Simulation summary

[r2SCAN+rVV10 on r2SCAN geometries] fluorinated monoclinic HfO2(-111), with 18.3 F per nm², one impact of a neutral 50 eV Ar atom, incident along the normal, on a line that passes 1.88 Å from F 1.8 Å above the top and 1.18 Å from F 1.2 Å above the top, slab at 0 K (remark: not checked against measurements; one trajectory, not a mean): post-impact energy of the relaxed slab and all species leaving it, kinetic energy excluded, with respect to the original slab and the isolated projectile = 6.76 eV
[r2SCAN meta-GGA] polar o-HfO2 co-doped on the cation sublattice with Y (3.12%) and V (3.12%), unstressed, disorder represented by a single Hf30YVO64 quasirandom cell (remark: not checked against measurements): mean high-frequency relative permittivity = 4.80
[r2SCAN meta-GGA] amorphous indium gallium zinc oxide with an atomic ratio of In:Ga:Zn = 1:1:2, O atom (bonded to 2 In, 1 Ga and 1 Zn at 1.91 to 2.17 Å), non-defective cell, melt-quench realization 7 (remark: such values missed their lab check; a learned potential made the glass): ¹⁷O quadrupolar coupling constant C_Q = -1.02 MHz, electric field gradient asymmetry parameter = 0.53
[rev-vdW-DF2] decomposition of surface-bound CH3CH2OH to surface-bound CH3CH2O and H on Mo(110) with 1.8 coadsorbed CH2CHCHCH2 per nm², lateral cell area: 1.12 nm² (remark: the layer has a lower arrangement that the search missed): O-H bond length in the transition state (breaking bond) = 1.18 Å, magnitude of the TS imaginary frequency with the slab atoms held fixed = 1094 cm-1, Bader charge on the adsorbate in the transition state (net) = -0.38 e, ZPE correction to the forward barrier = -0.18 eV
[LAK with a full core hole on r2SCAN geometries] amorphous indium gallium zinc oxide with an atomic ratio of In:Ga:Zn = 2:1:2, O atom (of a hydroxyl; neighbours Zn at 1.96 Å (which has 4 O), Zn at 1.96 Å (4 O), Zn at 2.19 Å (5 O); H at 0.978 Å; 0.98 Å from the defect) at interstitial H (charge +1; as a hydroxyl; nearest metals Zn at 2.4 Å, Zn at 2.5 Å, Zn at 2.5 Å, In at 2.6 Å and In at 3.0 Å), smeared by 1 eV, energy axis anchored to the peak position measured for ZnO (remark: not checked against measurements; a learned potential made the glass; includes a lasting rearrangement of the glass): O K-edge absorption cross section at the 1st of 3 peaks = 1.37 Mb, cross section at the 2nd of 3 maxima in the O K-edge NEXAFS = 1.29 Mb, σ_abs at the 3rd of 3 O K-edge peaks = 0.50 Mb
[HSE06 hybrid DFT] Ga vacancy near the interface between SiO2 and GaN(1-100), in GaN, 4.3 Å from interface 2, bonded to 4 N atoms (remark: one site in one model): net spin moment of the cell at charge 0 = 3 Bohr magnetons, shortest distance between N atoms on opposite sides of the vacancy, charge state 0 = 3.44 Å, Hirshfeld spin moment of the N atom carrying the most spin, charge state 0 = 0.74 Bohr magnetons
[ωB97M-V//ωB97X-D3(BJ)] oxidative addition RuCl2(CO)2(g) + CH3OH(g) → RuH(CH3O)Cl2(CO)2(g) (remark: this method missed its lab check on transition metals' reaction enthalpies): enthalpy of reaction at 298 K = 91.8 kJ/mol, reaction Gibbs energy Δ_rG at 100 °C and 1 bar = 154.0 kJ/mol, reaction Gibbs energy Δ_rG at 200 °C and 1 bar = 170.5 kJ/mol, reaction Gibbs energy Δ_rG at 300 °C and 1 bar = 186.8 kJ/mol, reaction Gibbs energy Δ_rG at 400 °C and 1 bar = 202.8 kJ/mol
[PW6B95-D3(BJ)//ωB97X-D3(BJ)] gaseous Mo(CH3O)2Cl2 (remark: the singlet is spin-contaminated, so the true gap may be twice this): ΔE_ST (singlet minus triplet) = 32.5 kJ/mol
[DD-PBE0 on HSE06 geometries] alpha-Al2O3 (space group R-3c), Si on Al's site next to Si on Al's site, charge +1, spin 1/2, about C1 symmetry, nucleus: O with 3 Al at 1.81 to 1.91 Å, 2.29 Å from the atom with the most spin (remark: this charge is never the stable one): isotropic ¹⁷O HFCC = -106 MHz, anisotropic ¹⁷O hyperfine coupling constant b (A∥ = a + 2b) = -13.3 MHz, quadrupolar coupling constant χ of oxygen-17 = 2.40 MHz, ∫(ρ↑ − ρ↓) dV over the atom's Voronoi cell = 0.093 electrons
[HSE06 hybrid DFT] an O vacancy in amorphous In-Sn oxide (In:Sn = 5:1), Fermi level at the conduction band minimum, against ½O2 (remark: a learned potential made the glass; not checked against measurements): SD of E_form over sites (charge state +2) = 0.68 eV
[G0W0@r2SCAN + r2SCAN+rVV10 relaxation energies] zinc-blende GaSb (space group F-43m), Bi on Ga's site (remark: an unsure finite-size correction; spin-orbit coupling matters here, and is left out; not converged with the cell's size; not checked against measurements): (+/0) CTL above the VBM = 0.50 eV
[r2SCAN meta-GGA] amorphous indium zinc oxide with an atomic In:Zn ratio of 5:1, O atom (bonded to 3 In; to 4 In without the defect; 2.93 Å from the defect) at interstitial H (charge -1; as a hydroxyl; nearest metals Zn at 2.2 Å, In at 2.4 Å, In at 2.5 Å, In at 2.7 Å and In at 3.1 Å) (remark: not checked against measurements; a learned potential made the glass; the structure isn't a minimum in HSE06; it may ionize in a larger cell; metals trap two of the electrons, and in HSE06 such forms are almost never as stable as charge +1; includes a lasting rearrangement of the glass; without the cell's charged background, about 0.2 eV higher per unit of positive charge; with the core hole its sign may differ): initial-state O 1s binding energy relative to the average for oxygen in the defect-free film = -0.41 eV, O 1s binding energy shift without final-state effects, relative to the same atom in the absence of the defect = -0.43 eV
[rev-vdW-DF2//r2SCAN+rVV10] LaCl3 surface with (10-10) orientation, reaction La(dmae)2* + Cl* + Hdmae(g) → La(dmae)3* + HCl(g) (dmae = 2-dimethylaminoethoxide) at a top La atom (originally bonded to 8 Cl), A = 1.96 nm² per surface cell (remark: not checked against measurements): ΔE_uptake of the ligand = 0.47 eV
[HSE06 hybrid DFT] cubic In2O3, ruthenium substitutional on indium (Ru_In), charge +1, spin 1, on the In site with 6 O at a mean 2.18 Å, about Ci symmetry, nucleus: In with 6 O at 2.13 to 2.25 Å, 3.35 Å from the atom with the most spin, mean of 2 alike (remark: the isotropic part lacks core polarization): Fermi contact hyperfine parameter a of ¹¹⁵In = -4.70 MHz, anisotropic ¹¹⁵In hyperfine interaction constant b (A∥ = a + 2b) = 0.53 MHz
[PBEsol + non-self-consistent spin-orbit coupling on rescaled r2SCAN geometries] Ta2N (space group No. 164), unsupported 2.94-nm-thick nanosheet with (0001) faces, made, atomic layers: 18, termination: Ta on N (both faces), unrelaxed first interlayer spacing: 1.26 Å, temperature: 300 K, current direction: [1-100] (remark: not checked against measurements): ballistic electrical conductance per unit transverse length = 20.0 G₀/nm, specific ballistic conductance G_b/A = 0.529 ×10¹⁵ S/m², ballistic G/A as a fraction of the bulk value = 0.802, conductivity normalised by its bulk value at the same constant τ = 0.607
[r2SCAN+rVV10] short-circuited Pt(111)/wurtzite Al0.67Sc0.33N(0001)/Pt(111) capacitor, 8 cation planes thick, ordered alloy with zigzag chains of the rarer cation, fcc Pt strained to fit the film, abrupt single-domain model, with Mo in place of the metal of the electrode's first plane at its top interface, polarized away from the top interface, planes counted from the interface that the polarization points away from (remark: not checked against measurements; an electrode reconstructed): layer-resolved density of states at E_F for cation layer 7 = 0.0087 per eV per cation, layer-resolved density of states at E_F for cation layer 8 = 0.019 per eV per cation
[r2SCAN+rVV10] (10-10) face of β-Si3N4 (4.5 NH2 + 4.5 NH per nm²) after adsorption of 6.0 HF per nm², removal of one surface atom as NH3(g), A = 1.32 nm² per surface cell (remark: not checked against measurements; an upper bound): removal energy of the most easily removed site found, with surface species providing any ligands = 0.47 eV
[PBEsol on rescaled r2SCAN geometries] Mo2C (space group No. 60), V_C–F complex (remark: not checked against measurements): common logarithm of the vacancy content per matrix atom that puts half of the F in F–vacancy complexes at 100 °C = -10.5, common logarithm of the vacancy content per matrix atom that puts half of the F in F–vacancy complexes at 400 °C = -5.7, common logarithm of the vacancy content per matrix atom that puts half of the F in F–vacancy complexes at 800 °C = -3.5
[PBEsol on r2SCAN geometries] extra tin atom in phosphosilicate glass with a 1:8 P-to-Si ratio, cell average, taking the minimum-energy configuration from each cell (remark: not checked against measurements; the glass is a bond-switching model; charge or spin leaves the guest in some cells; inside a band): (3+/2+) CTL above the VBM = -1.51 eV
[harmonic transition-state theory on r2SCAN+rVV10//rev-vdW-DF2] reaction SiH4* → SiH3* + H* on Si-terminated MnP-type RhSi(011) (axes b < a < c) precovered with 4.4 CH2CHCH2 per nm², lateral cell area: 1.58 nm² (remark: the same calculation in rev-vdW-DF2 missed its lab check on clean surfaces' barriers; the saddle has no imaginary mode on a rigid slab; the saddle is mainly another motion than the bond's breaking): log10 of the forward rate constant in s⁻¹ at 200 °C = 2.7, log10 of the forward rate constant in s⁻¹ at 300 °C = 4.0, log10 of the forward rate constant in s⁻¹ at 400 °C = 5.0, log10 of the reverse reaction rate per site in s⁻¹ at unit coverages and 300 °C = -4.3, log10(reaction probability per collision from the gas) at 300 °C, site blocking by the layer ignored = -8.0
[HSE06 hybrid DFT] HfSiO4 (space group No. 141), phosphorus substitutional on silicon paired with the hydrogen interstitial (P_Si–H_i), charge -1, spin 1/2, about C1 symmetry, nucleus: Si with 4 O at 1.63 to 1.64 Å, 3.32 Å from the atom with the most spin (remark: this charge is never the stable one; the isotropic part lacks core polarization): weakest principal silicon-29 hyperfine coupling = 0.05 MHz, intermediate-magnitude principal value of the ²⁹Si hyperfine tensor = 3.43 MHz, largest-magnitude principal value of the ²⁹Si hyperfine tensor = 3.50 MHz
[ωB97M-V/C-PCM//B3LYP-D4] aqueous W-O scission with HF2⁻ as the etching species (WO2(OH)-OWO2OH cluster for WO3), 6 extra explicit H2O, [etchant] = 1 M, incoming ligand coordinates to the metal first (remark: this method missed its lab check; the metal has fewer neighbors than in many solids, so may react far more easily than its film; the metal may hold too few waters; ωB97M-V's barriers on metals are below measured ones; forms with a further bridge, which can be much lower, were left out): Gibbs energy of activation at 25 °C taken as the largest increase from the reactants or any preceding minimum = 65.9 kJ/mol, log10 of the Eyring rate constant per bond (s⁻¹) at 25 °C and 1 M etchant = 1.2
[RPBE on r2SCAN geometries] TiSi (space group Pnma), Co migration by the vacancy mechanism, on Ti's site, paired with a vacancy of Ti, axes b < c < a (remark: not checked against measurements; activation energies built on it missed their lab check): activation energy for migration in the [010] direction = 3.00 eV, upper limit on the migration energy for diffusion in all three dimensions = 3.42 eV, energy of the highest solute–vacancy exchange transition state above the lowest-energy solute–vacancy pair = 1.26 eV
[RPBE//r2SCAN+rVV10] periodic bulk crystal of PbF2 (space group Fm-3m), etch reaction PbF2(s) + 2 pyridine(g) → PbF2(py)2(g) (py = pyridine) (remark: only r2SCAN+rVV10 has a lab check's verdict): energy of the overall reaction per atom removed = 0.59 eV
[r2SCAN-D4//ωB97X-D3(BJ)] vapor-phase conversion of TaH3(CH3O)2 and SiH4 into TaH4(CH3O) and SiH3OCH3 by exchange of ligands (remark: not checked against measurements; the saddle lies below the separated products): ΔH‡ (298 K, singlet path, vs. separated reactants) = 48.4 kJ/mol
[LAK on r2SCAN geometries] amorphous indium gallium zinc oxide with an atomic ratio of In:Ga:Zn = 3:2:1, O atom (bonded to 1 In, 1 Ga and 1 Zn; 3.46 Å from the defect) at an O vacancy (charge +2; the missing O was bonded to 1 In, 2 Ga and 1 Zn; nearest metals In at 2.3 Å, Ga at 2.3 Å, Ga at 2.4 Å, Zn at 2.9 Å and Ga at 3.0 Å) (remark: such values missed their lab check; a learned potential made the glass; the sign means little, as η is near 1): ¹⁷O quadrupolar coupling constant C_Q = 3.94 MHz
[G0W0@ωB97X-D3(BJ)//ωB97X-D3(BJ)] gaseous SiMe2(NMe2), name: (dimethylamido)dimethylsilicon (remark: not checked against measurements): ionization energy of occupied level 1, counted from the highest, degenerate levels grouped = 6.8 eV, ionization energy of occupied level 2, counted from the highest, degenerate levels grouped = 8.8 eV, ionization energy of occupied level 3, counted from the highest, degenerate levels grouped = 9.5 eV, ionization energy of occupied level 4, counted from the highest, degenerate levels grouped = 10.9 eV, ionization energy of occupied level 5, counted from the highest, degenerate levels grouped = 11.1 eV, ionization energy of occupied level 6, counted from the highest, degenerate levels grouped = 11.9 eV
[BEEF-vdW on rev-vdW-DF2 geometries] clean RuAl(110) surface, ordered monolayer of the phosphonic acid C12H27O3P (R-PO(OH)2 → RPO3H* + ½ H2, R = dodecyl), coverage 3.19 molecules nm⁻², 2 per surface cell (remark: this kind of calculation missed its lab check; r2SCAN+rVV10's magnetism here may be an artefact; such changes were mostly too negative): work function difference (coated minus uncoated) = -1.29 eV
[HSE06 on r2SCAN+rVV10 geometries] Al0.75Sc0.25N (wurtzite), Ca content 2.08% and Si content 2.08% of cation sites, cell relaxed to zero stress, single Al34Sc12SiCaN48 SQS, all units switched together via the layered hexagonal phase: calculated E_g (at the transition state) = 3.2 eV
[r2SCAN+rVV10] sphalerite-type GaN with Zn and Sn occupying 4.17% and 4.17% of the cation sublattice, respectively, unstressed, disorder represented by a single Ga44Zn2Sn2N48 quasirandom cell (remark: not checked against measurements): energy relative to the wurtzite phase = 20.7 meV per formula unit
[r2SCAN ΔSCF] amorphous indium gallium oxide with an atomic In:Ga ratio of 1:2, Ga atom (neighbours O at 1.87, 1.90, 1.98, 2.00 and 2.09 Å; nearest metal In at 3.08 Å; 2.7 Å from the defect) at interstitial H (charge +1; as a hydroxyl; nearest metals Ga at 2.3 Å, In at 2.4 Å, In at 2.6 Å, Ga at 2.7 Å and In at 2.9 Å) (remark: not checked against measurements; a learned potential made the glass; without the cell's charged background, about 0.2 eV higher per unit of positive charge): Ga 2p core-level binding energy shift relative to the Ga average in the defect-free film = -0.03 eV
[HSE06-D3(BJ) on r2SCAN+rVV10 geometries] parallel bilayer of GaSe-type AlSe on GaSe in AbbA AbbA stacking, stacking listed bottom to top, anions in uppercase, layers strained to a common in-plane lattice constant (remark: not checked against measurements; sensitive to the layer spacing, which this method didn't relax): stacking energy relative to AbbA BccB = 97.90 meV per unit cell